Computed values

Formula & Symmetry & Case & Functional & Result & experimental value \\
\hline
orthorhombic CeIrSi2 (cerium iridium silicide) & Cmcm, orthorhombic & - & r2SCAN & theoretical density 8.68 g/cm³; energy relative to competing phases 8 meV atom⁻¹; cohesive energy 6.11 eV atom⁻¹; density of states at the Fermi level 0.90 per eV per atom & - \\
orthorhombic Gd-Ni-Rh compound Gd2NiRh & Pmc2_1, orthorhombic & - & r2SCAN & theoretical density 9.42 g/cm³; energy relative to competing phases 16 meV atom⁻¹; cohesive energy 5.08 eV atom⁻¹; density of states at the Fermi level 0.53 per eV per atom & - \\
monoclinic Sc4Te2Se3 & C2/m, monoclinic & - & r2SCAN & theoretical density 5.13 g/cm³; energy relative to competing phases 35 meV atom⁻¹; cohesive energy 4.85 eV atom⁻¹; density of states at the Fermi level 0.46 per eV per atom & - \\
ZrNbTc & I4mm & - & r2SCAN & theoretical density 8.70 g/cm³; energy relative to competing phases 9 meV atom⁻¹; cohesive energy 6.43 eV atom⁻¹; density of states at the Fermi level 0.71 per eV per atom & - \\
sinhalite (AlMgBO4) & - & - & r2SCAN+rVV10 & theoretical density 3.49 g/cm³; energy relative to competing phases -12 meV atom⁻¹; cohesive energy 6.38 eV atom⁻¹ & density = 3.46 g/cm³ (sinhalite, single crystal) \\
tetragonal Li-Pd compound Li4Pd3 & I4/mmm, tetragonal & - & r2SCAN & theoretical density 6.14 g/cm³; energy relative to competing phases 21 meV atom⁻¹; cohesive energy 3.02 eV atom⁻¹; density of states at the Fermi level 0.22 per eV per atom & - \\
hexagonal Hf-Co-In compound Hf3Co2In3 & P-62m, hexagonal & - & r2SCAN & theoretical density 11.16 g/cm³; energy relative to competing phases 10 meV atom⁻¹; cohesive energy 4.81 eV atom⁻¹; density of states at the Fermi level 0.47 per eV per atom & - \\
triclinic IrCd16Hg15O16Se16 & P1, triclinic & - & r2SCAN & theoretical density 7.91 g/cm³; energy relative to competing phases 148 meV atom⁻¹; cohesive energy 2.44 eV atom⁻¹; density of states at the Fermi level 0.05 per eV per atom & - \\
hexagonal ScHfN2 (scandium hafnium nitride) & P6_3/mmc, hexagonal & - & r2SCAN & theoretical density 9.12 g/cm³; cohesive energy 7.03 eV atom⁻¹; density of states at the Fermi level 0.333 per eV per atom & - \\
cubic N2O4 & Im-3 & - & r2SCAN+rVV10 & theoretical density 2.09 g/cm³; energy relative to competing phases -65 meV atom⁻¹; cohesive energy 3.73 eV atom⁻¹ & density = 1.979 g/cm³ (solid, 78 K) \\
trigonal InAl35As36 (indium aluminum arsenide) & P-3m1, trigonal & no spin & r2SCAN & theoretical density 4.75 g/cm³; cohesive energy 3.51 eV atom⁻¹; density of states at the Fermi level 0.153 per eV per atom & - \\
Co2AuTe4 & Fd-3m & - & r2SCAN+rVV10 & theoretical density 8.56 g/cm³; energy relative to competing phases 13 meV atom⁻¹; cohesive energy 3.55 eV atom⁻¹; density of states at the Fermi level 0.31 per eV per atom & - \\
orthorhombic V-Cr-Ru compound V4CrRu & Cmmm, orthorhombic & - & r2SCAN & theoretical density 7.68 g/cm³; energy relative to competing phases 18 meV atom⁻¹; cohesive energy 4.98 eV atom⁻¹; density of states at the Fermi level 0.44 per eV per atom & - \\
merwinite (MgCa3Si2O8) & - & - & r2SCAN & theoretical density 3.33 g/cm³; energy relative to competing phases 17 meV atom⁻¹; cohesive energy 6.11 eV atom⁻¹ & density = 3.33 g/cm³ (merwinite) \\
trigonal Ti6O (titanium oxide) & P-31c, trigonal & - & r2SCAN & theoretical density 4.73 g/cm³; energy relative to competing phases -13 meV atom⁻¹; cohesive energy 5.31 eV atom⁻¹; density of states at the Fermi level 0.53 per eV per atom & - \\
Ba7YO8 & Fm-3m & - & r2SCAN+rVV10 & theoretical density 6.20 g/cm³; energy relative to competing phases 51 meV atom⁻¹; cohesive energy 5.54 eV atom⁻¹; density of states at the Fermi level 0.17 per eV per atom & - \\